DFT results

## NiDyP in No. 194
DFT-r2SCAN results
imaginary dielectric function ε2 (interband only) at 0.5 eV: 22
imaginary dielectric function ε2 (interband only) at 0.75 eV: 19
imaginary dielectric function ε2 (interband only) at 1 eV: 17
imaginary dielectric function ε2 (interband only) at 1.25 eV: 15
imaginary dielectric function ε2 (interband only) at 1.5 eV: 16
imaginary dielectric function ε2 (interband only) at 2 eV: 12

## Cu3Zr4 in No. 139
DFT-r2SCAN results
imaginary dielectric function ε2 (interband only) at 0.5 eV: 54
imaginary dielectric function ε2 (interband only) at 0.75 eV: 43
imaginary dielectric function ε2 (interband only) at 1 eV: 39
imaginary dielectric function ε2 (interband only) at 1.25 eV: 30
imaginary dielectric function ε2 (interband only) at 1.5 eV: 24
imaginary dielectric function ε2 (interband only) at 2 eV: 26

## ZnPtZr in No. 63
DFT-r2SCAN results
imaginary dielectric function ε2 (interband only) at 3 eV: 14
imaginary dielectric function ε2 (interband only) at 5 eV: 11

## ZnIrNb in No. 63
DFT-r2SCAN results
imaginary dielectric function ε2 (interband only) at 3 eV: 18
imaginary dielectric function ε2 (interband only) at 5 eV: 14

## Cu3Pd2La in No. 65
DFT-r2SCAN results
imaginary dielectric function ε2 (interband only) at 3 eV: 12
imaginary dielectric function ε2 (interband only) at 5 eV: 6.3

## Zr4HfO in No. 15
DFT-r2SCAN results
imaginary dielectric function ε2 (interband only) at 0.5 eV: 63
imaginary dielectric function ε2 (interband only) at 0.75 eV: 50
imaginary dielectric function ε2 (interband only) at 1 eV: 39
imaginary dielectric function ε2 (interband only) at 1.25 eV: 31
imaginary dielectric function ε2 (interband only) at 1.5 eV: 26
imaginary dielectric function ε2 (interband only) at 2 eV: 24

## WAs2 in No. 36
DFT-r2SCAN results
imaginary dielectric function ε2 (interband only) at 0.5 eV: 5.6
imaginary dielectric function ε2 (interband only) at 0.75 eV: 15
imaginary dielectric function ε2 (interband only) at 1 eV: 21
imaginary dielectric function ε2 (interband only) at 1.25 eV: 25
imaginary dielectric function ε2 (interband only) at 1.5 eV: 20
imaginary dielectric function ε2 (interband only) at 2 eV: 18

## HgBeZr in No. 63
DFT-r2SCAN results
imaginary dielectric function ε2 (interband only) at 3 eV: 12
imaginary dielectric function ε2 (interband only) at 5 eV: 7.3

## Pd4Zr3Ge4 in No. 71
DFT-r2SCAN results
imaginary dielectric function ε2 (interband only) at 3 eV: 15
imaginary dielectric function ε2 (interband only) at 5 eV: 9.2

## SnAgPd2 in No. 225
DFT-r2SCAN results
imaginary dielectric function ε2 (interband only) at 3 eV: 5.8
imaginary dielectric function ε2 (interband only) at 5 eV: 5.4

## NbHfCa2As4 in No. 10
DFT-r2SCAN results
imaginary dielectric function ε2 (interband only) at 0.5 eV: 15
imaginary dielectric function ε2 (interband only) at 0.75 eV: 15
imaginary dielectric function ε2 (interband only) at 1 eV: 14
imaginary dielectric function ε2 (interband only) at 1.25 eV: 13
imaginary dielectric function ε2 (interband only) at 1.5 eV: 12
imaginary dielectric function ε2 (interband only) at 2 eV: 8.8

## Ca2NiSn3 in Cm
DFT-r2SCAN results
imaginary dielectric function ε2 (interband only) at 0.5 eV: 52
imaginary dielectric function ε2 (interband only) at 0.75 eV: 44
imaginary dielectric function ε2 (interband only) at 1 eV: 33
imaginary dielectric function ε2 (interband only) at 1.25 eV: 23
imaginary dielectric function ε2 (interband only) at 1.5 eV: 27
imaginary dielectric function ε2 (interband only) at 2 eV: 20

## La3CTe2 in No. 15
r2SCAN+rVV10 results
imaginary dielectric function ε2 (interband only) at 0.5 eV: 11
imaginary dielectric function ε2 (interband only) at 0.75 eV: 2.1
imaginary dielectric function ε2 (interband only) at 1 eV: 1.4
imaginary dielectric function ε2 (interband only) at 1.25 eV: 1.6
imaginary dielectric function ε2 (interband only) at 1.5 eV: 2.7
imaginary dielectric function ε2 (interband only) at 2 eV: 7.5

## Pd5Ti in No. 65
DFT-r2SCAN results
imaginary dielectric function ε2 (interband only) at 3 eV: 20
imaginary dielectric function ε2 (interband only) at 5 eV: 5.4

## Zn9Ca3Si2 in No. 71
DFT-r2SCAN results
imaginary dielectric function ε2 (interband only) at 0.5 eV: 76
imaginary dielectric function ε2 (interband only) at 0.75 eV: 54
imaginary dielectric function ε2 (interband only) at 1 eV: 47
imaginary dielectric function ε2 (interband only) at 1.25 eV: 37
imaginary dielectric function ε2 (interband only) at 1.5 eV: 26
imaginary dielectric function ε2 (interband only) at 2 eV: 22

## Sc3CNS in No. 164
DFT-r2SCAN results
imaginary dielectric function ε2 (interband only) at 0.5 eV: 8.3
imaginary dielectric function ε2 (interband only) at 0.75 eV: 10
imaginary dielectric function ε2 (interband only) at 1 eV: 4.5
imaginary dielectric function ε2 (interband only) at 1.25 eV: 5.8
imaginary dielectric function ε2 (interband only) at 1.5 eV: 9.4
imaginary dielectric function ε2 (interband only) at 2 eV: 6.1

## Ga2RhMg in No. 63
DFT-r2SCAN results
imaginary dielectric function ε2 (interband only) at 0.5 eV: 33
imaginary dielectric function ε2 (interband only) at 0.75 eV: 33
imaginary dielectric function ε2 (interband only) at 1 eV: 25
imaginary dielectric function ε2 (interband only) at 1.25 eV: 24
imaginary dielectric function ε2 (interband only) at 1.5 eV: 20
imaginary dielectric function ε2 (interband only) at 2 eV: 16

## Ga3IrBa in No. 74
DFT-r2SCAN results
imaginary dielectric function ε2 (interband only) at 0.5 eV: 19
imaginary dielectric function ε2 (interband only) at 0.75 eV: 18
imaginary dielectric function ε2 (interband only) at 1 eV: 22
imaginary dielectric function ε2 (interband only) at 1.25 eV: 20
imaginary dielectric function ε2 (interband only) at 1.5 eV: 23
imaginary dielectric function ε2 (interband only) at 2 eV: 21

## Ag4SeF2 in No. 43
DFT-r2SCAN results
imaginary dielectric function ε2 (interband only) at 3 eV: 2.4
imaginary dielectric function ε2 (interband only) at 5 eV: 5.4

## LaIrZn2 in R3m
DFT-r2SCAN results
imaginary dielectric function ε2 (interband only) at 0.5 eV: 89
imaginary dielectric function ε2 (interband only) at 0.75 eV: 41
imaginary dielectric function ε2 (interband only) at 1 eV: 33
imaginary dielectric function ε2 (interband only) at 1.25 eV: 30
imaginary dielectric function ε2 (interband only) at 1.5 eV: 25
imaginary dielectric function ε2 (interband only) at 2 eV: 18

## La4ZnGeO in Cmcm
DFT-r2SCAN results
imaginary dielectric function ε2 (interband only) at 0.5 eV: 38
imaginary dielectric function ε2 (interband only) at 0.75 eV: 33
imaginary dielectric function ε2 (interband only) at 1 eV: 28
imaginary dielectric function ε2 (interband only) at 1.25 eV: 28
imaginary dielectric function ε2 (interband only) at 1.5 eV: 22
imaginary dielectric function ε2 (interband only) at 2 eV: 15

## Sc2GeP in No. 166
DFT-r2SCAN results
imaginary dielectric function ε2 (interband only) at 0.5 eV: 6.7
imaginary dielectric function ε2 (interband only) at 0.75 eV: 35
imaginary dielectric function ε2 (interband only) at 1 eV: 23
imaginary dielectric function ε2 (interband only) at 1.25 eV: 15
imaginary dielectric function ε2 (interband only) at 1.5 eV: 14
imaginary dielectric function ε2 (interband only) at 2 eV: 19

## VNbCP in No. 187
DFT-r2SCAN results
imaginary dielectric function ε2 (interband only) at 0.5 eV: 58
imaginary dielectric function ε2 (interband only) at 0.75 eV: 41
imaginary dielectric function ε2 (interband only) at 1 eV: 39
imaginary dielectric function ε2 (interband only) at 1.25 eV: 35
imaginary dielectric function ε2 (interband only) at 1.5 eV: 25
imaginary dielectric function ε2 (interband only) at 2 eV: 20

## PdMo2Hf3 in No. 65
DFT-r2SCAN results
imaginary dielectric function ε2 (interband only) at 0.5 eV: 83
imaginary dielectric function ε2 (interband only) at 0.75 eV: 44
imaginary dielectric function ε2 (interband only) at 1 eV: 43
imaginary dielectric function ε2 (interband only) at 1.25 eV: 33
imaginary dielectric function ε2 (interband only) at 1.5 eV: 24
imaginary dielectric function ε2 (interband only) at 2 eV: 17

## Zn4Ir3Ni in No. 139
DFT-r2SCAN results
imaginary dielectric function ε2 (interband only) at 0.5 eV: 60
imaginary dielectric function ε2 (interband only) at 0.75 eV: 33
imaginary dielectric function ε2 (interband only) at 1 eV: 20
imaginary dielectric function ε2 (interband only) at 1.25 eV: 16
imaginary dielectric function ε2 (interband only) at 1.5 eV: 14
imaginary dielectric function ε2 (interband only) at 2 eV: 14

## V3Hf2Si4 in No. 14
DFT-r2SCAN results
imaginary dielectric function ε2 (interband only) at 3 eV: 14
imaginary dielectric function ε2 (interband only) at 5 eV: 10

## Bi2AgY in No. 129
r2SCAN+rVV10 results
imaginary dielectric function ε2 (interband only) at 3 eV: 17
imaginary dielectric function ε2 (interband only) at 5 eV: 6.5

## Mn2Nb in No. 227
DFT-r2SCAN results
imaginary dielectric function ε2 (interband only) at 3 eV: 20
imaginary dielectric function ε2 (interband only) at 5 eV: 11

## Zn8Ir2Ni in No. 71
DFT-r2SCAN results
imaginary dielectric function ε2 (interband only) at 0.5 eV: 75
imaginary dielectric function ε2 (interband only) at 0.75 eV: 45
imaginary dielectric function ε2 (interband only) at 1 eV: 31
imaginary dielectric function ε2 (interband only) at 1.25 eV: 23
imaginary dielectric function ε2 (interband only) at 1.5 eV: 25
imaginary dielectric function ε2 (interband only) at 2 eV: 20

## ZnCoLa3 in No. 12
DFT-r2SCAN results
imaginary dielectric function ε2 (interband only) at 0.5 eV: 77
imaginary dielectric function ε2 (interband only) at 0.75 eV: 60
imaginary dielectric function ε2 (interband only) at 1 eV: 50
imaginary dielectric function ε2 (interband only) at 1.25 eV: 38
imaginary dielectric function ε2 (interband only) at 1.5 eV: 29
imaginary dielectric function ε2 (interband only) at 2 eV: 23

## Ga2Sc4O in No. 139
DFT-r2SCAN results
imaginary dielectric function ε2 (interband only) at 3 eV: 11
imaginary dielectric function ε2 (interband only) at 5 eV: 8.3

## SrLaPd2Sb2 in P63/mmc
r2SCAN+rVV10 results
imaginary dielectric function ε2 (interband only) at 3 eV: 7.9
imaginary dielectric function ε2 (interband only) at 5 eV: 7.4